DFT results

HfNb2B4 (space group Immm, no. 71) by PET-OMAD-S (machine-learned potential) (remark: without LO-TO splitting) => top zone-centre optical mode 677 1/cm
Zr2Ag3 (space group I4/mmm, no. 139), vanadium at the zirconium position, 1 out of 10 by r2SCAN => energy of substitution 1.06 eV
MgCd2ZnTe4 (space group Pmm2, no. 25), neutral vacant magnesium site (Va_Mg), 32 atoms/cell by r2SCAN (remark: doubtful: the moment doesn't fit the electron count, so bands are partly filled on this k-mesh) => theoretical largest energy gap near the Fermi level 1.581 eV, theoretical energy gap between occupied and unoccupied states 0.000 eV
Ag5CuAl4 (space group Pm), neutral Ag vacancy (site 3 of 5), 40-atom cell, from the pure elements by HSE06 (remark: doubtful: it includes the strain energy of another functional's geometry) => E_f 0.42 eV
CdZnTe2 (space group R3m, no. 160), indium at the zinc position (In_Zn), 1 out of 7 by LDA (remark: doubtful: it includes the strain energy of another functional's geometry) => energy of substitution 0.72 eV
L12 FePd3, aluminum at the iron position (Al_Fe), 1 out of 8 by r2SCAN => energy of substitution -1.77 eV
Mg2NiBr6 (space group C2/m, no. 12), nanosheet, 1 monolayer by LDA => total magnetic moment per atom 0.22 μB/atom
(100) CsRbSb2S4 surface (space group C2, no. 5), 11.8 Å thick layer by PBEsol => surface energy σ 0.21 J m-2
Zr5Ir3 (space group P63/mcm), Hf substituting for Zr (8-fold site), 1 in 20 by PBEsol => energy of substitution -0.05 eV
(010) YHOSe surface (space group P2_1/m, no. 11), 11.8 Å thick layer by r2SCAN+D3(BJ) => EA 2.28 eV
SrIrIn2 (space group Cmcm, no. 63) by MACE-MPA-0 (machine-learned potential) => E_f -0.42 eV atom⁻¹
Ca4CuSe5 (space group Immm, no. 71) by HSE06 => average DOS within approximately ±0.4 eV of the Fermi level 0.275 states/eV per atom
(010) CaAg2GeF8 surface (space group Cmmm, no. 65), 3.8 Å thick layer by MS-B86bl (remark: doubtful: it includes the strain energy of another functional's geometry) => surface energy σ 0.01 J m-2
Zr3AlC2 MAX phase by HSE06 => average DOS within approximately ±0.4 eV of the Fermi level 0.226 states/eV per atom
Pd2Te3 (space group R-3m, no. 166), neutral interstitial palladium (Pd_i), 35-atom supercell, Pd-rich conditions by HSE06 (remark: doubtful: it includes the strain energy of another functional's geometry) => E_f -0.78 eV
Fe6Co (space group R-3m, no. 166) by PBEsol+DMFT => largest screened d-shell local moment in the paramagnetic phase 1.907 μ_B, highest instantaneous on-site magnetic moment of the d electrons 2.401 μ_B
Ba2RuO2Se2 (space group C2/m), (010) surface, 4.0 Å film by HSE12s => IP 4.46 eV
dicesium plutonyl tetrachloride (Cs2PuO2Cl4) (space group C2/m, no. 12), (001)-oriented surface, 5.9 Å thick layer by PBEsol (remark: doubtful: the run may have ended in a false, metastable or unconverged electronic or spin state) => EA 5.42 eV
(100) HgTlCl surface (space group P4/nmm, no. 129), 4.4 Å thick layer by r2SCAN => IP 5.96 eV
Sr5Pb3O8 (space group Imm2) by rev-vdW-DF2 => E_f -2.32 eV atom⁻¹
Ga3AlN2P2 (space group P1, no. 1), neutral vacant phosphorus site (Va_P) (site 4 of 4), vs. pure elements, 32 atoms/cell by r2SCAN => E_f 2.61 eV
BaIrAs2 (space group Cmcm, no. 63) by r2SCAN+D3(BJ)-ATM+SOC (remark: doubtful: it includes the strain energy of another functional's geometry) => E_f -0.85 eV atom⁻¹
Nb8Pd (space group I4/mmm, no. 139) by r2SCAN => average DOS within approximately ±0.4 eV of the Fermi level 0.889 states/eV per atom
gamma-InSe (space group R3m), C substituting for In (site 2 of 2), 1 in 14 by HSE06+D3(BJ) => theoretical largest energy gap near the Fermi level 0.738 eV, theoretical energy gap between occupied and unoccupied states 0.000 eV [measured: undoped InSe (rhombohedral, R3m): band gap = 1.32 eV (indirect)]